compound & space group & system & theory & remark & result \\
\hline
amorphous Si3N4 with 4.3 NH2 and 4.3 NH per nm² & - & reaction N-H* + Hf(NMe2)4 → N-Hf(NMe2)3* + HNMe2 (Hf(NMe2)4 = tetrakis(dimethylamido)hafnium) at a full inhibitor layer of methanesulfonic acid (bound by MeSO3H + NH2* → CH3SO3* + NH3; 3.4 per nm²), less one molecule per cell,, 1.16 nm² cell, gas at 10 Pa & transition-state theory on rev-vdW-DF2//r2SCAN+rVV10 & not checked against measurements; its edge-sharing tetrahedra may be unusually reactive; one patch of a glass that a learned potential made; the slab has a lower form; with estimated vibrations & Arrhenius activation energy of the reaction from the adsorbed state (250 °C) 1.45 eV; log10 of the rate constant of the reaction from the adsorbed state in s⁻¹ (250 °C) -0.8; log10 of the reverse rate constant in s⁻¹ (250 °C) 9.3; log10 of the reaction probability per collision (250 °C) -18.3 \\
the reaction SiCl3* → SiCl2* + Cl* on Si-terminated TiSi(210) (axes b < c < a) & - & - & harmonic transition-state theory on r2SCAN+rVV10//rev-vdW-DF2 & the same calculation in rev-vdW-DF2 missed its lab check on barriers & log10 of the forward rate constant in s⁻¹ (200 °C) 11.1; log10 of the forward rate constant in s⁻¹ (300 °C) 11.4; log10 of the forward rate constant in s⁻¹ (400 °C) 11.6; log10 of the backward rate constant in s⁻¹ (300 °C, per site at unit coverages) 10.6 \\
MgO & Fm-3m & vacancy of O, in its lowest form at each charge & HSE06 hybrid DFT & not checked against measurements & isotropic principal value of the elastic dipole (positive if it expands the crystal) (charge 0) 2.3 eV \\
gas-phase dissociative electron attachment e⁻ + HfMeF3 → HfF3 + CH3⁻ & - & - & PBE0-D3(BJ)//ωB97X-D3(BJ) & not checked against measurements & thermochemical threshold energy at 0 K 3.44 eV \\
RuF₅ + AlCl₃ → AlCl₃F + RuF₄ reaction with all species adsorbed on Al-terminated RuAl(100) & - & - & harmonic transition-state theory on optB88-vdW//rev-vdW-DF2 & the same calculation in rev-vdW-DF2 missed its lab check on barriers & log10 of the forward rate constant in s⁻¹ (200 °C, per site at unit coverages) 6.9; log10 of the forward rate constant in s⁻¹ (300 °C, per site at unit coverages) 8.0; log10 of the forward rate constant in s⁻¹ (400 °C, per site at unit coverages) 8.8; log10 of the backward rate constant in s⁻¹ (300 °C, per site at unit coverages) -10.9 \\
clean C54 TiSi₂(001) surface & - & surface Si atom (bonded to 4 Ti and Si, and to In of the adsorbate; level with the adsorbate-free surface's top heavy atom; one of 2 alike) beside intact adsorbed InMe3, coverage 0.64 per nm² & RPBE ΔSCF on r2SCAN+rVV10 geometries & its lab check passed, but had no case like this; the thin slab distorts; the surface is metastable, as it has a lower form; at best metastable, as a reacted form is lower & core-level Si 2p3/2 binding energy (from the Fermi level, calibrated to one measured line) 99.26 eV; core-level Si 2p3/2 binding-energy shift (relative to the substrate's own line) 0.18 eV \\
α-cristobalite SiO2(101) with 2.4 OSiMe3 and 2.4 OH per nm² & - & C atom (in C4H8O; bonded to H, O and C, and to C of the surface) of reacted butanal (turned into C5H11O (with CH3 from the slab, on Si)), coverage 0.61 per nm² & HSE06 ΔSCF on r2SCAN+rVV10 geometries & not checked against measurements; one of several forms of this termination; other products may be lower & core-level C 1s binding-energy shift (relative to C bonded to H, O and C in gaseous butanal) -2.65 eV \\
Ga₂O₃ in the amorphous phase & - & Ga atom (bonded to 4 O; 3.20 Å from the defect) at an O vacancy holding two H (charge 0; as two H on metals; the missing O was bonded to 3 Ga; nearest metals Ga at 1.8 Å, Ga at 1.8 Å, Ga at 2.5 Å, Ga at 3.1 Å and Ga at 3.5 Å) & LAK on r2SCAN geometries & such values missed their lab check; a learned potential made the glass & quadrupole coupling C_Q of ⁷¹Ga 24.5 MHz \\
gas-phase dissociative ionization e⁻ + Mo(NtBu)2(NMe2) → Mo(NtBu)2⁺ + NMe2 + 2 e⁻ & - & - & r2SCAN-D4//ωB97X-D3(BJ) & not checked against measurements & thermochemical threshold energy at 0 K 9.63 eV \\
polar o-Hf₀.₅Zr₀.₅O₂ with 3.12% of the cations replaced by Ba and 1.56% of the O sites left vacant as compensation & - & (111) film at +1% biaxial strain, one quasi-random Zr16Hf15BaO63 cell & r2SCAN+rVV10 & - & volume per cation site 34.21 Å³; mean polar displacement of the anions from their fluorite sites 0.281 Å; mean in-plane stress (positive if tensile) 3.3 GPa \\
dissociative electron ionisation of an isolated SiFI₃ molecule into SiFI₂⁺, atomic iodine and 2 outgoing electrons & - & - & CCSD(T)//ωB97X-D3(BJ) & not checked against measurements & thermochemical threshold energy at 0 K 10.45 eV \\
bare TiN(100) against amorphous SiO₂ terminated by 4.1 OH per nm² & - & initial uptake of RuO4 after the inhibitor butylamine (100 Pa; a full layer wherever it stays), precursor at 10 Pa & transition-state theory on r2SCAN+rVV10 (no better than guessing on published processes) & this method missed its lab check on sticking probabilities; first steps on ideal surfaces, not a film's selectivity; one patch of a glass that a learned potential made; the limits are for a further step that takes 1 s or no time; the slab has a lower form; this approach missed its lab check on selectivity; uptake on TiN(100) is rough & lower limit of log10 of the uptake rate on TiN(100) over that on SiO2 (150 °C) 11.3; lower limit of log10 of the uptake rate on TiN(100) over that on SiO2 (250 °C) 10.0; lower limit of log10 of the uptake rate on TiN(100) over that on SiO2 (350 °C) 9.1; upper limit of log10 of the uptake rate on TiN(100) over that on SiO2 (150 °C) 23.4; upper limit of log10 of the uptake rate on TiN(100) over that on SiO2 (250 °C) 22.0; upper limit of log10 of the uptake rate on TiN(100) over that on SiO2 (350 °C) 21.1 \\
Si-terminated tetragonal WSi₂(112) with one W atom 3.1 Å below the surface replaced by Ni & - & - & rev-vdW-DF2 & - & height of Ni above the clean surface's top atoms -3.41 Å; displacement of Ni from the lattice site 0.27 Å; distance from Ni to the nearest Si 2.38 Å; Bader charge of Ni -0.30 e; largest displacement of a host atom 0.40 Å \\
Mo5Si3 & I4/mcm & stoichiometric crystal & PBEsol + transition-state theory with r2SCAN vibrations & the same calculation in r2SCAN missed its lab check on diffusion in compounds; a lower path may exist & Arrhenius activation energy at 300 °C of the net-transport (not tracer) diffusivity of Mo (in the basal plane) 5.67 eV; log10 of the net-transport (not tracer) diffusivity of Mo in cm²/s at 100 °C (in the basal plane) -75.9; log10 of the net-transport (not tracer) diffusivity of Mo in cm²/s at 300 °C (in the basal plane) -49.3; log10 of the net-transport (not tracer) diffusivity of Mo in cm²/s at 400 °C (in the basal plane) -41.9 \\
Ta(CH3)3Cl2 adsorbed on Al-terminated Al3Ta(110) & - & - & detailed balance with unit sticking on optB88-vdW//rev-vdW-DF2 & the same calculation in rev-vdW-DF2 missed its lab check on binding energies; an adsorbed state has a lower form, perhaps behind a barrier & log10 of the desorption rate constant in s⁻¹ (200 °C) 10.2; log10 of the desorption rate constant in s⁻¹ (300 °C) 11.2; log10 of the desorption rate constant in s⁻¹ (400 °C) 12.0 \\
gas-phase reaction Al(N(CH3)2)2(dmap) → Al(CH3N(CH3)CH2CH(CH2)O)(N(CH3)2) + HN(CH3)2 & - & dmap: 1-dimethylamino-2-propoxide & CCSD(T)//PBE0-D3(BJ) & the same calculation in ωB97M-V missed its lab check on main-group barriers & activation enthalpy at 298 K (one step) 216.7 kJ/mol \\
Si2N2O & Cmc21 & C on N's site next to a vacancy of N, charge -1, spin 1/2, about C1 symmetry, nucleus: Si with 1 O at 1.66 Å, 1 N at 1.75 Å and 1 C at 1.76 Å, 2.99 Å from the atom with the most spin & DD-PBE0 on HSE06 geometries & the isotropic part lacks core polarization & isotropic ²⁹Si hyperfine coupling a -261 MHz; axial ²⁹Si hyperfine coupling b (A∥ = a + 2b) -17.3 MHz \\
a-TiO₂ (4.1 OH/nm²) & - & reaction O-H* + Ru(PhEt)(Et-chd) → O-Ru(PhEt)(Et-chd·H)* (Ru(PhEt)(Et-chd) = (1-ethyl-1,4-cyclohexadiene)(ethylbenzene)ruthenium), 1.46 nm² cell & r2SCAN+rVV10 & this method missed its lab check on barriers; a higher saddle may lie on the way; a lower path may exist; one patch of a glass that a learned potential made; the saddle covers only part of the step & transition-state energy (relative to the separated reactants) -0.65 eV \\
As dangling bond (backed by one As, one Ga and one In) with added Cl near the interface of Al2O3 on As-terminated In0.5Ga0.5As(001) & - & 0.9 Å into the In0.5Ga0.5As from interface 1, the upper As-terminated (001) face of In0.5Ga0.5As against Al2O3 & TASK & one site in one model; a lower structure may be missing; the passivant doesn't stay bonded at the defect; the defect moves or rebonds away from this site; the same calculation in HSE06 missed its lab check & transition level above valence band of In0.5Ga0.5As (-1/-2) 0.33 eV \\
indium zinc oxide (amorphous, 1 In per 3 Zn) & - & Zn atom (neighbours O at 1.92, 1.94 and 2.09 Å; H at 1.76 Å; nearest metal Zn at 2.95 Å; 1.76 Å from the defect) at an O vacancy holding two H (charge +2; as one H on metal and a hydroxyl; the missing O was bonded to 3 In and 1 Zn; nearest metals Zn at 2.1 Å, In at 2.1 Å, In at 2.2 Å, In at 2.7 Å and Zn at 2.8 Å) & r2SCAN meta-GGA & not checked against measurements; a learned potential made the glass; without the cell's charged background, about 0.2 eV higher per unit of positive charge; with the core hole its sign may differ & initial-state Zn 1s binding-energy shift (relative to its element's mean in the defect-free film) 0.55 eV; initial-state Zn 1s binding-energy shift (relative to the same atom without the defect) 0.39 eV \\
alpha-aluminium oxide & R-3c, #167 & Zr incorporated on the Al sublattice, charge 0, spin 1/2, about C1 symmetry, nucleus: Al with 6 O at 1.80 to 2.00 Å, 3.25 Å from the atom with the most spin & PBEsol on HSE06 geometries & the isotropic part lacks core polarization & isotropic ²⁷Al hyperfine coupling a 18.2 MHz; axial ²⁷Al hyperfine coupling b (A∥ = a + 2b) 0.85 MHz \\
gas-phase ion-pair formation e⁻ + Si(vinyl)F2 → Si(vinyl)F⁺ + F⁻ + e⁻ & - & - & B2GP-PLYP-D3(BJ)//ωB97X-D3(BJ) & not checked against measurements & thermochemical threshold energy at 0 K 10.32 eV \\
XeF₂ adsorbed at the bare (110) facet of InP & - & coverage 0.68 per nm², reacted: split into Xe (unbound), F (on P) and F (on In), 2 Xe-F bonds opened & r2SCAN+rVV10 & this method missed its lab check; other products may be lower & reactive adsorption energy from the gas (negative if exothermic) -5.10 eV \\
rutile TiO₂ with 2 Ti replaced by Ga and 2 interstitial hydrogen in a supercell of 8 formula units & - & lowest arrangement found, stress-free, space group P1, the ideal rutile cell's axes a ≤ b, single domain at 0 K and fixed strain & DFT-LDA & the same calculation in r2SCAN+rVV10 missed its lab check; undoped rutile TiO2 comes out much too soft & mean static permittivity 64.5; static permittivity along a 50.1; static permittivity along b 57.4; static permittivity along c 85.8 \\
amorphous In-Ga oxide (In:Ga = 2:1) & - & O atom (bonded to 1 In and 2 Ga at 1.92 to 2.13 Å), defect-free, quenched sample 2 & LAK on r2SCAN geometries & such values missed their lab check; a learned potential made the glass & quadrupole coupling C_Q of ¹⁷O -3.36 MHz \\
antiparallel HfS₂ homobilayer with the stacking sequence AbC AcB & - & at -4% biaxial strain, sites lettered from the bottom, anions in capitals & optB86b-vdW & not checked against measurements; sensitive to the choice of valence shells & interlayer spacing between the facing atomic planes 3.013 Å \\
carborundum & P6₃mc, #186 & antimony occupying the silicon site at a single Shockley fault with (4,2) stacking on the (0001) plane, 6H polytype, Zhdanov numbers counted towards the Si face, charge +1 & HSE06 on r2SCAN geometries & not checked against measurements & segregation energy (on the site nearest the fault plane, negative if bound, from the side of the polar fault on which the guest's energy is lower) 0.058 eV; segregation energy (on the lowest site near the fault, negative if bound, from the side of the polar fault on which the guest's energy is lower) 0.005 eV \\
gas-phase dissociative ionization e⁻ + AsMe3 → AsMe2 + CH3⁺ + 2 e⁻ & - & - & B2GP-PLYP-D3(BJ)//ωB97X-D3(BJ) & not checked against measurements & thermochemical threshold energy at 0 K 12.45 eV \\
self-trapped-hole peroxide state (q = +2) in amorphous InGaZnO₄ & - & mean over sites at the top of the valence band & HISS & a learned potential made the glass; not checked against measurements, and a related check on crystals missed & transition level below conduction band (+2/0) 2.15 eV; transition level above valence band (+2/0) 1.24 eV \\
isolated neutral Cr–Cr diatomic system & - & lowest electronic state found, spin-unrestricted & scalar-relativistic r2SCAN & - & net number of unpaired spins (1.1 Å apart) 0.00; net number of unpaired spins (1.2 Å apart) 0.00; net number of unpaired spins (1.3 Å apart) 0.00 \\
zircon-type ZrSiO₄ & - & La incorporated on the Zr sublattice, in its lowest form at each charge & HSEsol & the supercell may bias an open shell's anisotropy; not checked against measurements & lowest principal value of the elastic dipole (positive if it expands the crystal) (charge 0) 22.6 eV; middle principal value of the elastic dipole (positive if it expands the crystal) (charge 0) 26.3 eV; highest principal value of the elastic dipole (positive if it expands the crystal) (charge 0) 30.6 eV \\
pair of neutral Rb and Zr atoms in vacuum & - & lowest electronic state found, head-on collision, by centre-of-mass energy & scalar-relativistic r2SCAN & not checked against measurements; r2SCAN's free Zr atom has a configuration that isn't the lowest in CCSD(T) & distance of closest approach (at 1 eV) 2.358 Å; distance of closest approach (at 3 eV) 2.098 Å; distance of closest approach (at 10 eV) 1.793 Å; distance of closest approach (at 30 eV) 1.503 Å; distance of closest approach (at 100 eV) 1.181 Å \\